DFT results

- the product complex of the gas-phase protolysis ScCl3 + HBr → ScBrCl2 + HCl, singlet: ωB97M-V//ωB97X-D3(BJ) (remark: not checked against measurements) enthalpy at 298 K relative to the separated reactants -58.1 kJ/mol
- product complex of the gas-phase ligand exchange MoO2(acac)2 + Al(CH3)3 → MoO2(acac)(CH3) + Al(acac)(CH3)2, singlet; acac: acetylacetonate: PW6B95-D3(BJ)//ωB97X-D3(BJ) (remark: not checked against measurements) enthalpy at 298 K relative to the separated reactants -170.8 kJ/mol
- product complex of the gas-phase ligand exchange Cu(iPr-amd) + SiCl4 → CuCl + SiCl3N(C(CH3)(NCH(CH3)2))(CH(CH3)2), singlet; iPr-amd: N,N'-diisopropylacetamidinate: PW6B95-D3(BJ)//ωB97X-D3(BJ) (remark: not checked against measurements) enthalpy at 298 K relative to the separated reactants -204.2 kJ/mol
- reactant complex of the gas-phase protolysis Ir(acac)(cod) + (CH3)3CNH2 → Ir((CH3)3CNH)(cod) + Hacac, singlet; Hacac: acetylacetone (enol), acac: acetylacetonate, cod: 1,5-cyclooctadiene: ωB97M-V//ωB97X-D3(BJ) (remark: not checked against measurements) enthalpy at 298 K relative to the separated reactants -28.5 kJ/mol
- product complex of the gas-phase ligand exchange Ti(N(CH3)2)2Cl2 + Al(CH3)3 → Ti(N(CH3)2)(CH3)Cl2 + Al(N(CH3)2)(CH3)2, in the singlet electronic state: PBE0-D3(BJ)//ωB97X-D3(BJ) (remark: not checked against measurements) enthalpy at 298 K relative to the separated reactants -98.5 kJ/mol
- entrance-channel complex of the gas-phase Rh(CH2CHCH2)3 + Zn(C2H5)2 → Rh(CH2CHCH2)2(C2H5) + Zn(CH2CHCH2)(C2H5) exchange reaction, in the singlet electronic state: r2SCAN-D4//ωB97X-D3(BJ) (remark: not checked against measurements) enthalpy at 298 K relative to the separated reactants -14.7 kJ/mol
- product complex (PC) for the ligand exchange WO(C2H5)F3(g) + Zn(C2H5)2(g) → WO(C2H5)2F2(g) + Zn(C2H5)F(g), in the singlet electronic state: r2SCAN-D4//ωB97X-D3(BJ) (remark: not checked against measurements) enthalpy at 298 K relative to the separated reactants -67.0 kJ/mol
- product complex (PC) for the ligand exchange TiHCl3(g) + AlH3(g) → TiH2Cl2(g) + AlH2Cl(g), in the singlet electronic state: r2SCAN-D4//ωB97X-D3(BJ) (remark: not checked against measurements) enthalpy at 298 K relative to the separated reactants -116.6 kJ/mol
- reactant complex of the gas-phase protolysis WH(CH3O)Cp2 + CH3OH → W(CH3O)2Cp2 + H2, in the singlet electronic state: r2SCAN-D4//ωB97X-D3(BJ) (remark: not checked against measurements) enthalpy at 298 K relative to the separated reactants -44.1 kJ/mol
- pre-reaction complex of the gas-phase protolysis IrF6 + (CH3)2NNH2 → Ir(CH3N(CH3)NH)F5 + HF, quartet spin state: PW6B95-D3(BJ)//ωB97X-D3(BJ) (remark: not checked against measurements; strong spin-orbit coupling is left out) enthalpy at 298 K relative to the separated reactants -229.8 kJ/mol
- product complex (PC) for the ligand exchange Hf(CH3O)2(CH3)2(g) + Al(CH3)3(g) → Hf(CH3O)(CH3)3(g) + Al(CH3O)(CH3)2(g), in the singlet electronic state: r2SCAN-D4//ωB97X-D3(BJ) (remark: not checked against measurements) enthalpy at 298 K relative to the separated reactants -133.6 kJ/mol
- product complex (PC) for the ligand exchange WH3Br2(g) + AlH3(g) → WH4Br(g) + AlH2Br(g), in the doublet electronic state: PW6B95-D3(BJ)//ωB97X-D3(BJ) (remark: not checked against measurements; strong spin-orbit coupling is left out) enthalpy at 298 K relative to the separated reactants -194.9 kJ/mol
- complex formed between In(CH3)3 and NH2 prior to the gas-phase abstraction yielding In(CH2)(CH3)2 and NH3, in the doublet electronic state: ωB97M-V//ωB97X-D3(BJ) (remark: not checked against measurements) enthalpy at 298 K relative to the separated reactants -70.7 kJ/mol
- reactant complex (RC) of MoO2I2 + (CH3)2NNH2 → MoO2(CH3N(CH3)NH)I + HI, a gas-phase protolysis, in the singlet electronic state: ωB97M-V//ωB97X-D3(BJ) (remark: not checked against measurements) enthalpy at 298 K relative to the separated reactants -76.7 kJ/mol
- pre-reactive complex for the protonolysis reaction Al(CH3O)F2 + CH3OH → Al(CH3O)2F + HF in the gas phase, in the singlet electronic state: PBE0-D3(BJ)//ωB97X-D3(BJ) (remark: not checked against measurements) enthalpy at 298 K relative to the separated reactants -123.5 kJ/mol
- pre-reactive complex for the protonolysis reaction In(CH3)3 + H2O2 → In(CH3)2(OOH) + CH4 in the gas phase, in the singlet electronic state: r2SCAN-D4//ωB97X-D3(BJ) (remark: not checked against measurements) enthalpy at 298 K relative to the separated reactants -41.0 kJ/mol
- the reactant complex of the gas-phase protolysis NiCl2 + (CH3)2NNH2 → Ni(CH3N(CH3)NH)Cl + HCl, triplet: PBE0-D3(BJ)//ωB97X-D3(BJ) (remark: not checked against measurements) enthalpy at 298 K relative to the separated reactants -134.3 kJ/mol
- the product complex of the gas-phase ligand exchange AlF3 + SnCl4 → AlClF2 + SnCl3F, singlet: ωB97M-V//ωB97X-D3(BJ) (remark: not checked against measurements) enthalpy at 298 K relative to the separated reactants -71.8 kJ/mol
- the reactant complex of the gas-phase protolysis Sc(NH2)Br2 + NH3 → Sc(NH2)2Br + HBr, singlet: r2SCAN-D4//ωB97X-D3(BJ) (remark: not checked against measurements) enthalpy at 298 K relative to the separated reactants -134.7 kJ/mol
- product complex of the gas-phase abstraction NbH3Cp2 + O → NbH2Cp2 + OH, triplet electronic state: r2SCAN-D4//ωB97X-D3(BJ) (remark: not checked against measurements) enthalpy at 298 K relative to the separated reactants -208.9 kJ/mol
- the product complex of the gas-phase protolysis Ru(CH3)Cp(CO)2 + CH3OH → Ru(CH3O)(CH3)(CO)2 + CpH, singlet: PBE0-D3(BJ)//ωB97X-D3(BJ) (remark: not checked against measurements) enthalpy at 298 K relative to the separated reactants 101.4 kJ/mol
- intermediate in the gas-phase ligand-exchange reaction TaH2Cl3 + BH3 → TaH3Cl2 + BH2Cl, on the singlet surface, new bonds made with the old ones still present: PBE0-D3(BJ)//ωB97X-D3(BJ) (remark: not checked against measurements) enthalpy at 298 K relative to the separated reactants -101.1 kJ/mol
- reactant complex of the gas-phase ligand exchange MoHCp(CO)3 + AlCl3 → MoCpCl(CO)3 + AlHCl2, in the singlet electronic state: PBE0-D3(BJ)//ωB97X-D3(BJ) (remark: not checked against measurements) enthalpy at 298 K relative to the separated reactants -71.1 kJ/mol
- product complex (PC) for the ligand exchange NbH3F2(g) + AlH3(g) → NbH4F(g) + AlH2F(g), in the singlet electronic state: r2SCAN-D4//ωB97X-D3(BJ) (remark: not checked against measurements) enthalpy at 298 K relative to the separated reactants -147.8 kJ/mol
- reactant complex of the gas-phase oxidative addition Cu(acac) + HI → CuH(acac)I, singlet; acac: acetylacetonate: PBE0-D3(BJ)//ωB97X-D3(BJ) (remark: not checked against measurements) enthalpy at 298 K relative to the separated reactants -72.4 kJ/mol
- pre-reaction complex of the gas-phase protolysis InF3 + CH3CH(CH3)OH → In(CH3CH(CH3)O)F2 + HF, in the singlet electronic state: PBE0-D3(BJ)//ωB97X-D3(BJ) (remark: not checked against measurements) enthalpy at 298 K relative to the separated reactants -117.7 kJ/mol
- product-side complex in the gas-phase protolytic ligand exchange Hf(CH3O)4 + CH3SH → Hf(CH3O)3(CH3S) + CH3OH, in the singlet electronic state: r2SCAN-D4//ωB97X-D3(BJ) (remark: not checked against measurements) enthalpy at 298 K relative to the separated reactants -14.5 kJ/mol
- product complex of the gas-phase reaction Ti(N(CH3)2)4 + SiH3NHSiH3 → Ti(N(SiH3)2)(N(CH3)2)3 + HN(CH3)2, singlet; second reactant: a molecular model of an imide bridge; surface modeled: silicon nitride: PBE0-D3(BJ)//ωB97X-D3(BJ) (remark: not checked against measurements) enthalpy at 298 K relative to the separated reactants -59.6 kJ/mol
- the reactant complex of the gas-phase protolysis ScBr2I + HI → ScBrI2 + HBr, singlet: r2SCAN-D4//ωB97X-D3(BJ) (remark: not checked against measurements) enthalpy at 298 K relative to the separated reactants -57.2 kJ/mol
- complex formed between RhH(PF3)4 and NH2 prior to the gas-phase abstraction yielding Rh(PF3)4 and NH3, in the doublet electronic state: r2SCAN-D4//ωB97X-D3(BJ) (remark: not checked against measurements) enthalpy at 298 K relative to the separated reactants -5.6 kJ/mol
- the reactant complex of the gas-phase oxidative addition MoCl4 + H2S → MoH(SH)Cl4, triplet: r2SCAN-D4//ωB97X-D3(BJ) (remark: not checked against measurements) enthalpy at 298 K relative to the separated reactants -45.0 kJ/mol
- reactant complex of the gas-phase protolysis MoO2(acac)2 + (CH3)3CNH2 → MoO2((CH3)3CNH)(acac) + Hacac, singlet; Hacac: acetylacetone (enol), acac: acetylacetonate: ωB97M-V//ωB97X-D3(BJ) (remark: not checked against measurements) enthalpy at 298 K relative to the separated reactants -31.1 kJ/mol